Relaxed structures from a DFT study of Sn on S's site in Ge4Se3S (P-1)

They can include metastable forms and reference structures, such as a clean host or a free molecule. Learned potentials proposed many of the starting structures, and made any amorphous part.

A periodic cell (Ge32S7Se24Sn, charge -2), relaxed in r2SCAN+rVV10 with forces of up to 0.25 eV/Å left:
64
Lattice="-11.7588 0.0165 -0.0215 3.5389 -2.9523 -10.8487 -3.7098 -11.5476 0.0072" pbc="T T T"
Ge -6.958 -7.575 -9.691
Ge -11.724 -13.447 -9.57
Ge -4.558 -4.84 -9.557
Ge -5.869 -13.477 -9.522
Ge -9.336 -10.507 -9.497
Ge -1.018 -7.717 -9.502
Ge -3.384 -10.611 -9.423
Ge 1.441 -4.843 -9.427
Se -0.072 -10.925 -9.257
Se -1.086 -5.187 -9.274
Se -7.018 -5.122 -9.314
Se -8.366 -13.817 -9.246
Se -2.458 -13.84 -9.241
Se -5.916 -10.954 -9.223
Se -3.524 -8.093 -9.206
Se -9.481 -7.986 -9.244
S -8.849 -10.892 -7.114
Se -6.516 -7.958 -7.135
S -4.049 -5.188 -7.147
S -10.019 -5.112 -7.068
Se -7.61 -2.11 -7.058
S -2.954 -10.97 -7.047
Se -0.642 -7.997 -6.987
Se -1.704 -2.275 -7.036
Ge -8.806 -13.304 -6.755
Ge -6.47 -10.469 -6.766
Ge -12.327 -10.572 -6.698
Ge -4.024 -7.554 -6.736
Ge -9.892 -7.512 -6.72
Ge -1.65 -4.827 -6.746
Ge 0.818 -1.839 -6.735
Ge -7.73 -4.56 -6.24
Ge -12.655 -12.521 -4.234
Ge 0.235 -4.076 -4.209
Ge -3.101 -1.149 -4.173
Ge -4.368 -9.786 -4.149
Ge -10.21 -9.739 -4.132
Ge -2.077 -6.952 -4.119
Ge -5.567 -3.897 -4.055
Ge -7.995 -6.822 -4.029
Sn -8.903 -3.627 -3.957
Se -4.286 -12.31 -3.819
Se -10.132 -12.241 -3.836
S -7.862 -9.309 -3.8
Se -11.35 -6.578 -3.841
Se -5.49 -6.435 -3.83
S -3.142 -3.534 -3.796
S -2.018 -9.33 -3.743
Se -4.918 -9.346 -1.669
Se -11.917 -3.624 -1.726
Se -3.512 -0.673 -1.665
Se -9.383 -0.644 -1.728
Se -10.781 -9.362 -1.642
Se -2.533 -6.406 -1.634
Se -5.932 -3.584 -1.552
Se -8.352 -6.52 -1.528
Ge -13.305 -9.693 -1.388
Ge -7.425 -9.692 -1.441
Ge -2.682 -3.856 -1.429
Ge -10.873 -6.842 -1.315
Ge -5.005 -6.826 -1.326
Ge -8.445 -3.959 -1.309
Ge -6.003 -1.051 -1.3
Ge -0.081 -1.146 -1.262

A periodic cell (Ge32S7Se24Sn), relaxed in r2SCAN+rVV10:
64
Lattice="-11.7588 0.0165 -0.0215 3.5389 -2.9523 -10.8487 -3.7098 -11.5476 0.0072" pbc="T T T"
Ge -11.786 -13.434 -9.568
Ge -5.887 -13.428 -9.534
Ge -9.322 -10.581 -9.475
Ge -6.946 -7.683 -9.546
Ge -1.039 -7.65 -9.464
Ge -4.544 -4.814 -9.474
Ge 1.336 -4.793 -9.461
Ge -3.405 -10.574 -9.383
Se -8.394 -13.81 -9.273
Se -9.449 -8.047 -9.266
Se -7.064 -5.149 -9.321
Se -2.515 -13.814 -9.203
Se -5.948 -10.9 -9.192
Se -0.08 -10.929 -9.248
Se -1.167 -5.122 -9.19
Se -3.53 -8.044 -9.13
S -8.877 -10.943 -7.091
S -9.934 -5.164 -7.113
S -4.161 -5.119 -7.09
Se -7.611 -2.235 -7.071
S -2.964 -10.922 -7.019
Se -6.553 -7.964 -7.033
Se -0.617 -7.976 -6.973
Se -1.759 -2.2 -7.028
Ge -8.79 -13.357 -6.767
Ge -7.537 -4.79 -6.837
Ge -2.941 -13.33 -6.682
Ge -12.325 -10.537 -6.722
Ge -6.506 -10.52 -6.719
Ge -9.863 -7.576 -6.743
Ge -4.065 -7.501 -6.655
Ge -1.737 -4.731 -6.67
Ge 0.373 -4.184 -4.436
Ge -12.591 -12.555 -4.318
Ge -6.89 -12.671 -4.179
Ge -4.401 -9.721 -4.151
Ge -10.212 -9.701 -4.136
Ge -2.039 -6.972 -4.148
Se -4.353 -12.261 -3.901
Ge -7.978 -6.745 -3.912
Ge -5.635 -3.893 -3.891
S -3.187 -3.538 -3.86
Se -10.121 -12.224 -3.817
S -2.022 -9.351 -3.793
S -7.87 -9.227 -3.798
Se -11.292 -6.622 -3.845
Se -5.465 -6.409 -3.782
Sn -8.876 -3.611 -3.701
Se -11.796 -3.595 -1.908
Se -9.442 -0.695 -1.788
Se -4.911 -9.332 -1.652
Se -2.472 -6.42 -1.657
Se -3.55 -0.645 -1.663
Se -10.804 -9.357 -1.641
Ge -13.329 -9.726 -1.453
Ge -2.56 -3.882 -1.526
Ge -7.429 -9.658 -1.433
Se -8.301 -6.562 -1.422
Se -5.832 -3.563 -1.41
Ge -0.153 -1.121 -1.442
Ge -10.868 -6.837 -1.292
Ge -4.947 -6.825 -1.276
Ge -6.028 -0.994 -1.286
Ge -8.29 -4.054 -1.074

A periodic cell (Ge32S7Se24Sn, atomic moments summing to 1.2 μB), relaxed in r2SCAN+rVV10:
64
Lattice="-11.7588 0.0165 -0.0215 3.5389 -2.9523 -10.8487 -3.7098 -11.5476 0.0072" pbc="T T T"
Ge -11.774 -13.432 -9.574
Ge -6.951 -7.658 -9.569
Ge -5.878 -13.44 -9.528
Ge -9.33 -10.575 -9.472
Ge -1.064 -7.682 -9.497
Ge -4.528 -4.815 -9.467
Ge 1.358 -4.813 -9.467
Ge -3.423 -10.581 -9.407
Se -9.459 -8.04 -9.275
Se -7.042 -5.14 -9.288
Se -8.377 -13.815 -9.246
Se -2.502 -13.826 -9.221
Se -5.952 -10.912 -9.21
Se -0.082 -10.931 -9.198
Se -3.564 -8.051 -9.182
Se -1.152 -5.152 -9.213
S -8.876 -10.927 -7.09
Se -6.553 -7.968 -7.051
S -9.948 -5.169 -7.115
S -4.115 -5.137 -7.085
Se -7.61 -2.222 -7.072
S -2.994 -10.938 -7.038
Se -0.641 -8.008 -6.989
Se -1.747 -2.221 -7.027
Ge -9.876 -7.581 -6.761
Ge -7.568 -4.761 -6.757
Ge -2.935 -13.358 -6.709
Ge -8.801 -13.343 -6.745
Ge -12.373 -10.549 -6.703
Ge -6.502 -10.517 -6.73
Ge -4.048 -7.525 -6.69
Ge -1.701 -4.756 -6.69
Ge 0.317 -4.127 -4.283
Ge -12.554 -12.572 -4.174
Ge -3.113 -1.145 -4.162
Ge -10.205 -9.682 -4.132
Ge -4.385 -9.746 -4.136
Ge -2.094 -6.971 -4.119
Ge -7.955 -6.827 -4.086
Ge -5.575 -3.89 -4.041
Se -4.291 -12.275 -3.858
Se -11.36 -6.583 -3.852
Sn -8.817 -3.715 -3.913
Se -10.112 -12.199 -3.819
S -2.016 -9.356 -3.766
S -7.854 -9.293 -3.798
Se -5.465 -6.424 -3.838
S -3.117 -3.538 -3.81
Se -11.844 -3.604 -1.8
Se -9.4 -0.665 -1.715
Se -10.779 -9.334 -1.638
Se -4.911 -9.325 -1.647
Se -8.364 -6.476 -1.564
Se -2.521 -6.432 -1.633
Se -3.523 -0.65 -1.649
Ge -2.608 -3.879 -1.464
Se -5.881 -3.557 -1.517
Ge -13.297 -9.691 -1.411
Ge -7.419 -9.664 -1.432
Ge -0.131 -1.118 -1.377
Ge -10.883 -6.806 -1.323
Ge -5.004 -6.809 -1.322
Ge -6 -1.018 -1.278
Ge -8.362 -3.949 -1.181

A periodic cell (Ge32S7Se24Sn, charge +2), relaxed in r2SCAN+rVV10:
64
Lattice="-11.7588 0.0165 -0.0215 3.5389 -2.9523 -10.8487 -3.7098 -11.5476 0.0072" pbc="T T T"
Ge -7.014 -7.566 -9.627
Ge 1.21 -4.695 -9.599
Ge -11.802 -13.433 -9.498
Ge -5.93 -13.388 -9.541
Ge -9.307 -10.612 -9.476
Ge -1.023 -7.637 -9.536
Ge -3.419 -10.605 -9.418
Ge -4.624 -4.726 -9.356
Se -9.463 -8.04 -9.331
Se -2.566 -13.767 -9.198
Se -8.437 -13.749 -9.204
Se -5.952 -10.853 -9.239
Se -0.074 -10.922 -9.194
Se -7.142 -5.078 -9.227
Se -1.238 -5.111 -9.18
Se -3.506 -8.051 -9.116
S -8.885 -10.902 -7.083
S -2.994 -10.911 -7.05
S -9.915 -5.251 -7.137
Se -6.582 -7.969 -7.021
Se -0.623 -8.017 -7.038
S -4.339 -5.006 -6.966
Se -7.665 -2.231 -6.97
Se -1.806 -2.157 -7.017
Ge -9.868 -7.705 -6.836
Ge -7.515 -4.755 -6.752
Ge -8.842 -13.311 -6.695
Ge -2.998 -13.332 -6.689
Ge -12.36 -10.551 -6.715
Ge -6.496 -10.547 -6.735
Ge -1.837 -4.677 -6.673
Ge -4.185 -7.347 -6.366
Ge 0.574 -4.52 -5.169
Ge -7.761 -7.116 -4.642
Ge -4.35 -9.805 -4.111
Ge -10.23 -9.746 -4.137
Ge -2.109 -7.035 -4.146
Ge -5.436 -3.942 -4.089
Ge -3.084 -1.13 -4.145
Se -11.388 -6.715 -4.008
S -7.824 -9.405 -3.871
Se -5.351 -6.518 -3.899
S -3.026 -3.568 -3.853
Ge -8.927 -1.073 -3.923
Se -4.277 -12.325 -3.817
S -1.983 -9.407 -3.765
Se -10.183 -12.282 -3.743
Sn -9.362 -3.774 -3.376
Se -8.471 -6.08 -2.022
Se -11.573 -3.545 -1.7
Se -4.861 -9.37 -1.635
Se -10.731 -9.262 -1.644
Se -2.458 -6.447 -1.645
Se -3.523 -0.602 -1.616
Ge -7.394 -9.6 -1.476
Ge -10.893 -6.703 -1.469
Ge -2.444 -3.915 -1.524
Se -5.753 -3.562 -1.52
Se -9.42 -0.55 -1.502
Ge -13.261 -9.573 -1.386
Ge -4.944 -6.861 -1.321
Ge -0.13 -1.061 -1.301
Ge -5.982 -1.036 -1.231
Ge -8.021 -4.044 -0.449

A periodic cell (Ge32S7Se24Sn, charge +4), relaxed in r2SCAN+rVV10 with forces of up to 0.13 eV/Å left:
64
Lattice="-11.7588 0.0165 -0.0215 3.5389 -2.9523 -10.8487 -3.7098 -11.5476 0.0072" pbc="T T T"
Ge -11.804 -13.395 -9.65
Ge -5.99 -13.362 -9.634
Ge -3.516 -10.599 -9.561
Ge -6.921 -7.692 -9.501
Ge -0.985 -7.7 -9.513
Ge -9.306 -10.564 -9.424
Ge 1.377 -4.839 -9.422
Ge -4.469 -4.743 -9.408
Se -2.541 -13.832 -9.332
Se -6.98 -5.151 -9.312
Se -6.025 -10.858 -9.21
Se -0.091 -10.916 -9.223
Se -3.519 -8.059 -9.232
Se -9.422 -8.017 -9.216
Se -1.122 -5.173 -9.194
Se -8.436 -13.775 -9.143
S -3.023 -10.92 -7.126
S -9.839 -5.121 -7.071
Se -7.636 -2.302 -7.086
Se -1.786 -2.226 -7.061
Ge -3.135 -13.218 -7.046
S -8.902 -10.853 -7.024
Se -0.664 -8.06 -6.996
Se -6.548 -7.954 -6.988
S -4.046 -5.11 -7.023
Ge -7.391 -4.876 -6.86
Ge -12.349 -10.58 -6.793
Ge -6.502 -10.512 -6.691
Ge -9.902 -7.597 -6.684
Ge -1.659 -4.783 -6.749
Ge -8.841 -13.23 -6.59
Ge -4.059 -7.502 -6.612
Sn -9.651 -2.892 -5.218
Ge -7.854 -6.895 -4.16
Ge -4.329 -9.812 -4.098
Ge -10.164 -9.57 -4.094
Ge -2.026 -7.105 -4.077
Ge -5.35 -4.062 -4.147
Ge -3.072 -1.242 -4.123
Ge -12.734 -11.967 -3.984
Ge -0.313 -4.061 -4.044
Se -10.266 -12.105 -3.853
Se -5.335 -6.558 -3.855
Se -4.301 -12.322 -3.826
S -7.791 -9.303 -3.81
Se -11.374 -6.438 -3.838
S -1.874 -9.588 -3.673
S -2.881 -3.692 -3.701
Se -5.851 -3.584 -1.668
Se -3.583 -0.7 -1.684
Se -4.853 -9.406 -1.623
Se -10.712 -9.289 -1.575
Se -2.416 -6.605 -1.575
Se -8.335 -6.466 -1.644
Se -11.735 -3.596 -1.619
Se -9.418 -0.763 -1.573
Ge -7.394 -9.698 -1.438
Ge -4.934 -6.888 -1.315
Ge -10.837 -6.751 -1.281
Ge -6.063 -1.069 -1.346
Ge -0.195 -1.087 -1.311
Ge -13.185 -9.754 -1.211
Ge -2.487 -4.072 -1.201
Ge -8.132 -4.163 -0.664

A periodic cell (Ge32S7Se24Sn, charge -1, atomic moments summing to 0.6 μB), relaxed in r2SCAN+rVV10:
64
Lattice="-11.7588 0.0165 -0.0215 3.5389 -2.9523 -10.8487 -3.7098 -11.5476 0.0072" pbc="T T T"
Ge -11.768 -13.423 -9.589
Ge -6.954 -7.659 -9.571
Ge -5.874 -13.442 -9.531
Ge -9.331 -10.565 -9.475
Ge -1.059 -7.657 -9.486
Ge -4.529 -4.832 -9.478
Ge 1.36 -4.8 -9.47
Ge -3.413 -10.569 -9.401
Se -8.372 -13.819 -9.256
Se -9.468 -8.038 -9.252
Se -7.036 -5.143 -9.283
Se -2.492 -13.816 -9.206
Se -5.946 -10.914 -9.194
Se -0.081 -10.921 -9.235
Se -1.144 -5.132 -9.201
Se -3.553 -8.047 -9.148
S -8.871 -10.933 -7.09
S -9.95 -5.149 -7.117
S -4.119 -5.137 -7.084
Se -7.601 -2.203 -7.089
S -2.972 -10.926 -7.027
Se -6.544 -7.968 -7.049
Se -0.633 -7.971 -6.986
Se -1.737 -2.213 -7.026
Ge -8.789 -13.347 -6.753
Ge -2.926 -13.332 -6.68
Ge -12.343 -10.534 -6.696
Ge -6.5 -10.511 -6.718
Ge -9.88 -7.557 -6.729
Ge -4.051 -7.514 -6.663
Ge -7.576 -4.736 -6.729
Ge -1.7 -4.744 -6.659
Ge -12.596 -12.591 -4.292
Ge 0.35 -4.124 -4.313
Ge -3.141 -1.143 -4.156
Ge -10.203 -9.723 -4.128
Ge -4.393 -9.738 -4.14
Ge -2.067 -6.958 -4.119
Ge -8.004 -6.748 -3.971
Ge -5.629 -3.889 -3.982
Se -4.312 -12.27 -3.871
Sn -8.797 -3.688 -3.877
Se -10.113 -12.235 -3.823
S -7.869 -9.285 -3.787
S -2.024 -9.343 -3.78
Se -11.331 -6.596 -3.841
Se -5.496 -6.412 -3.814
S -3.135 -3.529 -3.815
Se -11.844 -3.603 -1.819
Se -9.412 -0.682 -1.774
Se -10.791 -9.36 -1.635
Se -4.916 -9.325 -1.65
Se -2.51 -6.414 -1.639
Se -3.524 -0.666 -1.641
Se -8.337 -6.542 -1.464
Ge -2.603 -3.858 -1.476
Se -5.878 -3.574 -1.473
Ge -13.314 -9.725 -1.433
Ge -7.43 -9.675 -1.441
Ge -0.122 -1.123 -1.395
Ge -10.879 -6.839 -1.305
Ge -4.988 -6.807 -1.307
Ge -6.01 -1.026 -1.292
Ge -8.374 -3.995 -1.21

A periodic cell (Ge32S7Se24Sn, charge +1, atomic moments summing to 0.6 μB), relaxed in r2SCAN+rVV10 with forces of up to 0.12 eV/Å left:
64
Lattice="-11.7588 0.0165 -0.0215 3.5389 -2.9523 -10.8487 -3.7098 -11.5476 0.0072" pbc="T T T"
Ge -6.961 -7.667 -9.559
Ge -11.783 -13.455 -9.485
Ge -5.928 -13.406 -9.543
Ge -9.325 -10.618 -9.459
Ge -1.055 -7.634 -9.504
Ge 1.284 -4.767 -9.483
Ge -3.446 -10.559 -9.409
Ge -4.59 -4.767 -9.443
Se -9.452 -8.068 -9.294
Se -7.109 -5.133 -9.282
Se -8.429 -13.776 -9.235
Se -2.535 -13.82 -9.174
Se -5.979 -10.873 -9.208
Se -0.082 -10.948 -9.171
Se -3.554 -8.005 -9.179
Se -1.19 -5.114 -9.131
S -8.89 -10.921 -7.071
S -9.842 -5.282 -7.094
S -3.021 -10.9 -7.039
Se -6.592 -7.962 -7.028
Se -0.639 -8.02 -7.013
S -4.329 -5.056 -7.045
Se -7.626 -2.279 -6.983
Se -1.8 -2.155 -7.016
Ge -9.859 -7.74 -6.781
Ge -7.372 -4.821 -6.78
Ge -8.822 -13.338 -6.722
Ge -3.005 -13.315 -6.688
Ge -0.636 -10.563 -6.673
Ge -6.513 -10.524 -6.713
Ge -4.139 -7.426 -6.611
Ge -1.805 -4.675 -6.621
Ge 0.636 -4.482 -5.169
Ge -6.817 -12.673 -4.185
Ge -2.07 -6.949 -4.152
Ge -10.244 -9.715 -4.139
Ge -4.419 -9.718 -4.104
Ge -7.885 -6.893 -4.112
Ge -5.433 -3.95 -4.088
Ge -12.717 -12.47 -4.041
Se -11.302 -6.674 -3.968
S -3.017 -3.568 -3.904
Se -10.229 -12.251 -3.792
Se -4.318 -12.25 -3.829
S -7.862 -9.319 -3.8
S -2.038 -9.32 -3.771
Se -5.363 -6.492 -3.839
Sn -9.286 -3.562 -3.487
Se -11.579 -3.51 -1.828
Se -3.555 -0.664 -1.67
Se -10.806 -9.292 -1.642
Se -4.907 -9.33 -1.611
Se -8.278 -6.545 -1.585
Se -2.415 -6.4 -1.648
Ge -2.397 -3.869 -1.58
Se -5.771 -3.592 -1.56
Se -9.472 -0.51 -1.59
Ge -7.43 -9.671 -1.417
Ge -13.342 -9.541 -1.403
Ge -10.829 -6.757 -1.403
Ge -4.921 -6.803 -1.307
Ge -6.02 -1.056 -1.296
Ge -0.163 -1.069 -1.32
Ge -8.163 -4.107 -0.905

A periodic cell (Ge32S7Se24Sn, charge +3, atomic moments summing to 0.6 μB), relaxed in r2SCAN+rVV10 with forces of up to 0.15 eV/Å left:
64
Lattice="-11.7588 0.0165 -0.0215 3.5389 -2.9523 -10.8487 -3.7098 -11.5476 0.0072" pbc="T T T"
Ge -11.757 -13.432 -9.599
Ge -5.97 -13.364 -9.636
Ge -3.504 -10.596 -9.548
Ge -6.934 -7.682 -9.503
Ge -0.987 -7.697 -9.527
Ge -9.298 -10.574 -9.437
Ge 1.388 -4.852 -9.427
Ge -4.485 -4.745 -9.417
Se -2.507 -13.842 -9.293
Se -6.993 -5.145 -9.31
Se -8.419 -13.777 -9.162
Se -6.015 -10.858 -9.215
Se -0.074 -10.937 -9.236
Se -3.522 -8.06 -9.2
Se -9.424 -8.03 -9.219
Se -1.117 -5.178 -9.2
S -3.004 -10.929 -7.113
S -9.834 -5.152 -7.08
Se -7.632 -2.307 -7.066
Se -1.772 -2.22 -7.06
Ge -3.11 -13.233 -7.008
S -8.891 -10.879 -7.032
Se -0.648 -8.05 -7.008
Se -6.552 -7.953 -6.987
S -4.061 -5.094 -7.031
Ge -12.33 -10.57 -6.794
Ge -7.41 -4.871 -6.843
Ge -6.497 -10.514 -6.688
Ge -9.88 -7.602 -6.691
Ge -1.671 -4.776 -6.738
Ge -8.842 -13.263 -6.605
Ge -4.076 -7.468 -6.559
Sn -9.723 -2.881 -5.069
Ge -12.643 -12.006 -4.062
Ge -4.343 -9.776 -4.09
Ge -10.154 -9.65 -4.114
Ge -2.022 -7.048 -4.081
Ge -7.859 -6.886 -4.149
Ge -0.233 -4.203 -4.115
Ge -5.458 -3.983 -4.076
Ge -3.109 -1.196 -4.121
Se -5.346 -6.519 -3.86
Se -4.293 -12.32 -3.848
Se -10.18 -12.194 -3.845
S -7.794 -9.294 -3.805
Se -11.294 -6.555 -3.845
S -1.942 -9.452 -3.689
S -3.068 -3.606 -3.737
Se -11.76 -3.622 -1.676
Se -3.566 -0.672 -1.661
Se -4.864 -9.39 -1.619
Se -10.714 -9.341 -1.597
Se -8.321 -6.469 -1.624
Se -2.427 -6.518 -1.594
Se -5.876 -3.596 -1.575
Se -9.403 -0.757 -1.63
Ge -7.395 -9.675 -1.426
Ge -0.166 -1.113 -1.355
Ge -13.211 -9.751 -1.28
Ge -4.929 -6.868 -1.329
Ge -10.817 -6.804 -1.291
Ge -2.536 -3.99 -1.303
Ge -6.043 -1.07 -1.313
Ge -8.163 -4.165 -0.603

A periodic cell (Ge32S7Se24Sn, charge +3, atomic moments summing to 0.6 μB), relaxed in r2SCAN+rVV10:
64
Lattice="-11.7588 0.0165 -0.0215 3.5389 -2.9523 -10.8487 -3.7098 -11.5476 0.0072" pbc="T T T"
Ge -7.052 -7.505 -9.749
Ge -5.926 -13.358 -9.598
Ge -1.004 -7.664 -9.57
Ge 1.251 -4.688 -9.595
Ge -11.773 -13.43 -9.516
Ge -9.295 -10.59 -9.483
Ge -3.415 -10.621 -9.445
Ge -4.579 -4.709 -9.367
Se -5.948 -10.837 -9.254
Se -9.481 -8.014 -9.335
Se -2.541 -13.766 -9.23
Se -8.421 -13.741 -9.224
Se -0.061 -10.921 -9.204
Se -1.196 -5.132 -9.205
Se -7.098 -5.043 -9.219
Se -3.489 -8.069 -9.134
S -8.881 -10.887 -7.097
S -2.984 -10.919 -7.069
Se -0.615 -8.018 -7.071
Se -6.565 -7.946 -7.057
S -9.901 -5.231 -7.13
Se -1.788 -2.148 -7.067
S -4.233 -5.015 -6.959
Se -7.646 -2.215 -6.987
Ge -9.854 -7.699 -6.845
Ge -1.784 -4.635 -6.766
Ge -8.828 -13.289 -6.707
Ge -2.977 -13.333 -6.734
Ge -12.355 -10.549 -6.734
Ge -6.49 -10.511 -6.743
Ge -7.489 -4.729 -6.746
Ge -4.164 -7.38 -6.368
Ge 0.523 -4.53 -5.217
Ge -7.732 -7.135 -4.714
Ge -10.207 -9.734 -4.177
Ge -2.101 -7.057 -4.183
Ge -5.404 -3.963 -4.152
Ge -3.09 -1.146 -4.154
Ge -4.336 -9.831 -4.135
Ge -12.669 -12.522 -3.982
Se -11.384 -6.704 -4.042
S -7.806 -9.414 -3.905
Se -5.344 -6.532 -3.93
S -3.008 -3.581 -3.854
Se -4.279 -12.351 -3.819
Se -10.206 -12.272 -3.772
S -1.961 -9.428 -3.784
Sn -9.481 -3.724 -3.26
Se -8.489 -6.066 -2.052
Se -4.852 -9.388 -1.663
Se -10.719 -9.256 -1.674
Se -2.464 -6.478 -1.685
Se -5.774 -3.57 -1.571
Se -11.63 -3.544 -1.582
Se -3.537 -0.611 -1.64
Ge -7.388 -9.608 -1.506
Ge -10.896 -6.715 -1.473
Ge -2.53 -3.948 -1.509
Se -9.424 -0.567 -1.531
Ge -13.243 -9.581 -1.399
Ge -4.951 -6.886 -1.359
Ge -5.999 -1.043 -1.262
Ge -0.153 -1.019 -1.296
Ge -8.003 -4.084 -0.447

A periodic cell (Ge32S7Se24Sn, charge +3, atomic moments summing to 0.6 μB), relaxed in r2SCAN+rVV10:
64
Lattice="-11.7588 0.0165 -0.0215 3.5389 -2.9523 -10.8487 -3.7098 -11.5476 0.0072" pbc="T T T"
Ge -5.916 -13.367 -9.559
Ge -11.817 -13.398 -9.535
Ge -9.357 -10.564 -9.461
Ge -1.051 -7.65 -9.479
Ge -7.044 -7.611 -9.51
Ge -3.435 -10.63 -9.408
Ge -4.615 -4.681 -9.434
Ge 1.309 -4.745 -9.437
Se -7.112 -5.088 -9.274
Se -2.55 -13.777 -9.213
Se -8.435 -13.737 -9.212
Se -0.117 -10.886 -9.204
Se -5.974 -10.848 -9.226
Se -9.51 -7.993 -9.241
Se -1.21 -5.115 -9.203
Se -3.52 -8.091 -9.04
S -8.92 -10.894 -7.063
S -9.991 -5.105 -7.072
S -3 -10.927 -7.05
Se -6.567 -7.989 -6.967
Se -0.677 -7.972 -6.991
Se -7.678 -2.192 -7.006
Se -1.772 -2.158 -7.046
S -4.062 -5.118 -6.947
Ge -7.633 -4.719 -6.829
Ge -1.638 -4.671 -6.759
Ge -8.876 -13.281 -6.722
Ge -2.947 -13.338 -6.697
Ge -6.526 -10.579 -6.727
Ge -0.617 -10.547 -6.703
Ge -9.957 -7.513 -6.749
Ge -4.087 -7.535 -6.309
Ge -5.053 -4.196 -4.821
Ge -7.775 -7.168 -4.688
Ge -0.294 -3.915 -4.183
Ge -10.306 -9.69 -4.141
Ge -4.339 -9.735 -4.087
Ge -2.126 -7.031 -4.062
Ge -3.096 -1.131 -4.129
Ge -9.048 -1.207 -3.978
S -7.885 -9.434 -3.887
Se -5.345 -6.579 -3.946
Se -11.454 -6.36 -3.884
Se -10.283 -12.233 -3.8
Se -4.315 -12.24 -3.788
S -2.85 -3.605 -3.781
S -1.967 -9.405 -3.715
Sn -7.925 -3.907 -3.609
Se -8.455 -6.109 -1.856
Se -10.757 -9.202 -1.651
Se -4.921 -9.344 -1.632
Se -2.499 -6.511 -1.575
Se -11.803 -3.534 -1.646
Se -6.078 -3.511 -1.616
Se -3.607 -0.64 -1.641
Ge -7.456 -9.633 -1.48
Se -9.43 -0.696 -1.546
Ge -10.916 -6.635 -1.392
Ge -13.244 -9.667 -1.349
Ge -5.005 -6.84 -1.309
Ge -2.559 -3.981 -1.267
Ge -6.107 -0.968 -1.306
Ge -0.193 -1.022 -1.261
Ge -8.176 -4.127 -0.271

A periodic cell (Ge32S7Se24Sn, charge +2), relaxed in r2SCAN+rVV10:
64
Lattice="-11.7588 0.0165 -0.0215 3.5389 -2.9523 -10.8487 -3.7098 -11.5476 0.0072" pbc="T T T"
Ge -5.935 -13.282 -9.709
Ge -11.731 -13.389 -9.553
Ge -4.628 -4.646 -9.56
Ge -3.404 -10.611 -9.49
Ge -9.258 -10.532 -9.461
Ge -0.974 -7.681 -9.486
Ge -6.943 -7.562 -9.524
Ge 1.404 -4.759 -9.388
Se -2.483 -13.794 -9.259
Se -8.429 -13.681 -9.284
Se -5.941 -10.784 -9.26
Se -0.034 -10.863 -9.24
Se -9.413 -7.986 -9.233
Se -3.477 -8.047 -9.201
Se -1.149 -5.115 -9.239
Se -7.104 -5.046 -9.223
Se -1.811 -2.021 -7.163
S -2.94 -10.921 -7.103
S -8.825 -10.849 -7.072
S -4.197 -5.011 -7.143
Ge -1.954 -4.436 -7.055
Se -0.63 -7.968 -6.992
Se -6.511 -7.88 -7
S -9.948 -5.102 -7.039
Se -7.662 -2.144 -7.035
Ge -2.932 -13.32 -6.784
Ge -12.298 -10.521 -6.783
Ge -8.842 -13.252 -6.717
Ge -6.442 -10.449 -6.738
Ge -9.868 -7.534 -6.699
Ge -7.567 -4.671 -6.73
Ge -4.055 -7.417 -6.596
Ge -1.423 -4.661 -4.656
Ge -4.076 -9.858 -4.165
Ge -7.799 -6.883 -4.192
Ge -6.845 -12.526 -4.106
Ge -12.828 -12.315 -4.092
Ge -10.151 -9.666 -4.15
Ge -5.547 -3.943 -4.089
Ge -1.92 -7.026 -4.045
Sn -10.657 -3.88 -4.047
Se -10.257 -12.219 -3.887
Se -5.271 -6.453 -3.879
Se -4.334 -12.363 -3.794
S -1.668 -9.963 -3.797
S -7.747 -9.285 -3.841
Se -11.09 -6.693 -3.846
S -3.151 -3.409 -3.642
Se -4.74 -9.357 -1.709
Se -8.258 -6.442 -1.657
Se -10.63 -9.429 -1.619
Se -2.366 -6.469 -1.595
Se -5.88 -3.54 -1.579
Se -3.602 -0.59 -1.65
Ge -7.297 -9.6 -1.47
Se -11.767 -3.615 -1.521
Se -9.39 -0.945 -1.542
Ge -13.144 -9.923 -1.37
Ge -4.859 -6.861 -1.36
Ge -6.113 -0.977 -1.41
Ge -10.746 -6.885 -1.332
Ge -0.163 -1.126 -1.251
Ge -2.482 -3.995 -1.129
Ge -8.146 -4.146 -0.603
